Within DFT (r2SCAN), Ti$_5$VC$_5$ in C2/m, monoclinic is found to have a ξ$_0$ (clean limit, r2SCAN) of 911 nm, a λ$_L$ (clean limit, r2SCAN) of 71 nm, a twice the first moment of the Eliashberg function α²F(ω) in r2SCAN of 974 meV² and an Allen-Dynes logarithmic average frequency ω$_{ln}$ calculated with the r2SCAN functional of 40.4 meV. The (131) surface of Fe$_2$Co$_3$Al in Cmmm, orthorhombic was studied in DFT (r2SCAN), where its surface energy γ equals 2.61 J m⁻². Within DFT (r2SCAN), zircon GdVO$_4$ is found to have a formation energy from the elements of -3.26 eV atom⁻¹. Within DFT (r2SCAN), Mg4TiN4 in Cmcm (temperature: 900, carriers: holes, doping: 19) is found to have a longitudinal modulus used as AMSET input of 221 GPa. Within r2SCAN+rVV10, chalcopyrite GaAlAs2 in I-42d is found to have a formation energy from the elements of -0.52 eV atom⁻¹. Within DFT (r2SCAN), the (001) surface of Al$_{11}$O$_{15}$N in P1, triclinic is found to have a surface energy γ of 1.61 J m⁻². Ru$_3$Si in P4/mmm, tetragonal was studied in G₀W₀@r2SCAN, where its τ$_e$ at 2 eV (G₀W₀) equals 4.7 fs, its G₀W₀ IMFP for 2 eV electrons equals 3.35 nm, its G₀W₀ IMFP for 5 eV electrons equals 1.6 nm, its hot-hole lifetime at 2 eV (G0W0) equals 5.6 fs and its G0W0 hole inelastic mean free path at 2 eV equals 2.0 nm. The (201) surface of BaCu$_3$As$_2$ in C2/m, monoclinic was studied in DFT (r2SCAN), where its surface energy γ equals 0.70 J m⁻². KZrSnF$_7$ in Pnma, orthorhombic was studied in PBE0, of the electrons alone, at long wavelengths, where its refractive index (RI) equals 1.514 and its optical anisotropy Δn equals 0.060. Within r2SCAN+rVV10 with the gap of HSE06, with independent particles, ScSbTe in Pnma, orthorhombic is found to have an optical constant k of the film at 193 nm of 2.30 and an index of refraction of the film at 193 nm of 1.23. Within DFT (r2SCAN), the (100) surface of HoRh$_2$P$_2$ in P4/nmm, tetragonal is found to have a surface energy γ of 1.14 J m⁻². Within isotropic Eliashberg theory in r2SCAN, Hf4ZrN5 in I4/m is found to have a superconducting critical temperature T$_c$ (isotropic Migdal–Eliashberg, r2SCAN) of 10.9 K. The (100) surface of Ni(BF4)F in C2/c was studied in DFT (r2SCAN), where its surface energy γ equals 0.35 J m⁻². Sc$_2$TiN$_3$ in I4/mmm, tetragonal was studied in r2SCAN with the coupling to phonons, where its electronic specific heat coefficient γ calculated with r2SCAN equals 4.55 mJ/(mol K²). Within G₀W₀@r2SCAN, Cs$_2$BiHgI$_6$ in Fm$\bar{3}$m, cubic is found to have a G0W0 band narrowing at the Fermi level (r2SCAN starting point) of -5 %, an occupied bandwidth from G₀W₀ on top of r²SCAN of 5.98 eV and a Z(E$_F$) from r2SCAN-based G0W0 of 0.685. Cd4SeS3 in Pmn21 was studied in r2SCAN+rVV10 with the gap of HSE06, with independent particles, where its largest principal refractive index in the long-wavelength limit equals 2.34 and its effective single-oscillator energy equals 5.5 eV. AuI in P42/ncm was studied in AMSET (on r2SCAN's bands), where its μ$_e$ in the photodiode equals 49.1 cm²/(V s) and its hole drift mobility in the photodiode equals 65.0 cm²/(V s). NiPt$_3$O$_6$ in Pbam, orthorhombic was studied in r2SCAN+U, where its V/N equals 11.1 Å3/atom. Ta6W5Ru in Immm was studied in DFT (r2SCAN), where its shear modulus equals 102 GPa and its Young modulus equals 271 GPa. Cr5Si3 in I4/mcm was studied in DFT (r2SCAN), where its shear modulus equals 124 GPa and its Young modulus equals 287 GPa. SrSc2S4 in Pnma was studied in strained cells' levels (r2SCAN, without spin-orbit coupling), where its deformation potential E$_{def}$ of the valence band equals 1.7 eV. The (100) surface of Sc$_{12}$Ni$_6$In in Im$\bar{3}$, cubic was studied in DFT (r2SCAN), where its E$_{vac}$ − E$_F$ equals 3.28 eV. SrMnSeO6 in P312 was studied in r2SCAN+U, where its lowest zone-center optical phonon frequency equals 129 cm⁻¹. Li$_4$Hg$_3$Pb in P4/mmm, tetragonal was studied in r2SCAN+rVV10, where its calculated band-gap energy equals 0.00 eV. Within DFT (r2SCAN), Sc$_4$C$_2$As in Cmcm, orthorhombic is found to have a width of the spectral range with hyperbolic behavior of 0.00 eV, a chroma C* of 1, a perceptual lightness L* of 69, an a* (+ red, − green) of 1, a CIELAB yellow-blue coordinate b* of 0.0 and a total solar absorptance of a smooth, flat surface of 59 %. Within DFT (r2SCAN), the (101) surface of CsMoO2F3 in Imma (remark: perhaps lowered by a distortion) is found to have a surface energy γ of 0.21 J m⁻². Within DFT (r2SCAN), the (114) surface of NaErMo$_2$O$_8$ in I$\bar{4}$, tetragonal is found to have a surface energy γ of 0.69 J m⁻². Within Meep, on r2SCAN, tetragonal Ni$_3$P is found to have an extinction ratio of the wire grid at 365 nm of 24.5 dB and a wire-grid polarizer transmittance at 365 nm of 65 %. Janus SnSeS in P3m1, trigonal was studied in r2SCAN+rVV10, where its compression modulus equals 34 GPa. Mg$_6$AgIn$_3$ in P2$_1$/m, monoclinic was studied in r2SCAN+rVV10, for the best-conducting or the mean polarisation, where its E$_{pl}$ of the lowest plasmon mode (best-conducting or average polarization) equals 11.17 eV. Within r2SCANh, SrTi2O5 in Pnma is found to have a calculated band-gap energy of 4.37 eV. The (0001) surface of Ti5Si3N in P63/mcm was studied in DFT (r2SCAN), where its surface energy γ equals 2.24 J m⁻².